Y4BiP2Se (space group P2/m) by r²SCAN → mean distance d_avg of the 6 nearest atoms from the Bi site 3.052 Å